Q: What does DFT (LDA) give for SrCd₂Bi₂ in C2/m, #12 (on the lattice of SrZn2Bi2)?
A: The near-Fermi-level density of states (DOS, window half-width ≈ 0.2 eV) is 0.027 states/eV per atom.

Q: What does DFT-HSE06 give for MgCo₂Al₃ in P4/mmm, #123?
A: The near-Fermi-level density of states (DOS, window half-width ≈ 0.2 eV) is 0.270 states/eV per atom.

Q: What does DFT (LDA) give for LaCr₂Si₂C in P4/mmm, #123 (+1% uniaxial strain along [001])?
A: The near-Fermi-level density of states (DOS, window half-width ≈ 0.2 eV) is 0.730 states/eV per atom, the E_strained − E_unstrained is 1.086 meV atom⁻¹ and the uniaxial stress σ (positive in tension) is 2.546 GPa.

Task: estimate the BEEF-vdW result for HfZnAl₂ in I4/mmm, #139 (on the lattice of TaZnAl2).
Answer: near-Fermi-level density of states (DOS, window half-width ≈ 0.2 eV) 0.644 states/eV per atom, average Fermi velocity 4.810 10⁵ m/s, direction-averaged Drude plasma frequency 5.500 eV, intraband plasma energy for polarisation parallel to the basal plane 5.451 eV, ωp ∥ c 5.597 eV and direction-averaged resistivity scaling figure of merit (ρ0λ) 9.527 10⁻¹⁶ Ω m²

Task: estimate the DFT-HSE06 result for Hf2WPt in Fm-3m.
Answer: near-Fermi-level density of states (DOS, window half-width ≈ 0.2 eV) 0.206 states/eV per atom and average Fermi velocity 4.295 10⁵ m/s

Task: estimate the DFT-r2SCAN result for NbAl3 in P4/mmm.
Answer: near-Fermi-level density of states (DOS, window half-width ≈ 0.2 eV) 0.411 states/eV per atom and average Fermi velocity 6.116 10⁵ m/s

Task: estimate the DFT (LDA) result for Hf2Au3Li in P4mm (on the lattice of Hf2Au3Cu).
Answer: near-Fermi-level density of states (DOS, window half-width ≈ 0.2 eV) 0.502 states/eV per atom

Q: What does DFT-r2SCAN give for Ti2NbV2Fe in C2/m (-1.5% biaxial strain in the (100) plane) (remark: doubtful: the average over energy may be far from the value at the Fermi level itself, and can even change the other way)?
A: The near-Fermi-level density of states (DOS, window half-width ≈ 0.2 eV) is 0.808 states/eV per atom.

Q: What does DFT-PBEsol give for NbTa₃ in Immm, #71 (at 8 GPa)?
A: The near-Fermi-level density of states (DOS, window half-width ≈ 0.2 eV) is 1.296 states/eV per atom and the average Fermi velocity is 4.691 10⁵ m/s.

Task: estimate the DFT-r2SCAN result for Fr₂AgCl₅ in P4/mmm, #123.
Answer: near-Fermi-level density of states (DOS, window half-width ≈ 0.2 eV) 0.542 states/eV per atom, G_Hill 6.60 GPa, modulus of elasticity (Hill average) 16.70 GPa, C11 21.21 GPa, C12 2.97 GPa and C13 8.94 GPa

Task: estimate the rSCAN result for niobium hemicarbide (Nb₂C) in P3̄m1, #164.
Answer: near-Fermi-level density of states (DOS, window half-width ≈ 0.2 eV) 0.347 states/eV per atom and average Fermi velocity 3.280 10⁵ m/s

Task: estimate the DFT (LDA) result for FePt in Amm2.
Answer: near-Fermi-level density of states (DOS, window half-width ≈ 0.2 eV) 0.887 states/eV per atom, spin polarization near the Fermi level -61.35 % and highest spin moment of any atom 2.941 Bohr magnetons
In experiments on FePt (CuAuI type, P4/mmm), the ordered moment is 2.8 μB (for Fe, 300 K, atomically ordered).

Q: What does DFT-PBEsol give for NiAs-type aluminum monophosphide (at 4 GPa)?
A: The near-Fermi-level density of states (DOS, window half-width ≈ 0.2 eV) is 0.174 states/eV per atom and the average Fermi velocity is 5.782 10⁵ m/s.

Q: What does r²SCAN+rVV10 give for MoPtS₂Te₂ in P3m1, #156?
A: The near-Fermi-level density of states (DOS, window half-width ≈ 0.2 eV) is 0.493 states/eV per atom, the spin polarization near the Fermi level is 61.49 % and the highest spin moment of any atom is 2.003 Bohr magnetons.

Task: estimate the DFT-PBEsol result for SrScAg₂ in P4/mmm, #123 (remark: doubtful: the average over energy may be far from the value at the Fermi level itself, and can even change the other way).
Answer: near-Fermi-level density of states (DOS, window half-width ≈ 0.2 eV) 0.814 states/eV per atom

Task: estimate the optB88-vdW result for cubic tungsten monocarbide (on the lattice of TiC).
Answer: near-Fermi-level density of states (DOS, window half-width ≈ 0.2 eV) 0.525 states/eV per atom

Q: What does TM give for rutile molybdenum(IV) oxide in P4₂/mnm, #136 (+3.6% shear strain between [110] and [001])?
A: The near-Fermi-level density of states (DOS, window half-width ≈ 0.2 eV) is 0.233 states/eV per atom, the spin polarization near the Fermi level is 93.04 %, the highest spin moment of any atom is 1.812 Bohr magnetons, the E_strained − E_unstrained is 4.383 meV atom⁻¹ and the shear stress component is 3.367 GPa.

Q: What does SCAN give for Ca₂ZnNSb in P4/mmm, #123?
A: The near-Fermi-level density of states (DOS, window half-width ≈ 0.2 eV) is 0.104 states/eV per atom.

Task: estimate the LAK result for Ba2ScSnO6 in Fm-3m.
Answer: near-Fermi-level density of states (DOS, window half-width ≈ 0.2 eV) 0.761 states/eV per atom

Q: What does DFT (LDA) give for InGa2BSb4 in Pm?
A: The near-Fermi-level density of states (DOS, window half-width ≈ 0.2 eV) is 0.064 states/eV per atom.

Q: What does DFT (LDA) give for HfPd₂Mg in P6₃/mmc, #194?
A: The near-Fermi-level density of states (DOS, window half-width ≈ 0.2 eV) is 0.583 states/eV per atom.

Q: What does DFT-PBEsol give for Ti₃NbCu₂ in P4/mmm, #123?
A: The near-Fermi-level density of states (DOS, window half-width ≈ 0.2 eV) is 1.481 states/eV per atom, the C11 is 148.4 GPa, the C12 is 151.9 GPa, the C13 is 130.0 GPa, the C33 is 133.3 GPa and the C44 is 61.51 GPa.

Q: What does AM05 give for YMn₂GeSi in I4mm, #107?
A: The near-Fermi-level density of states (DOS, window half-width ≈ 0.2 eV) is 0.575 states/eV per atom, the spin polarization near the Fermi level is -16.95 % and the highest spin moment of any atom is 1.827 Bohr magnetons.

Task: estimate the DFT (LDA) result for Cu2CdSnSeTe3 in Cm (-3% uniaxial strain along [010]).
Answer: near-Fermi-level density of states (DOS, window half-width ≈ 0.2 eV) 0.067 states/eV per atom, E_strained − E_unstrained 5.122 meV atom⁻¹ and uniaxial stress σ (positive in tension) -1.954 GPa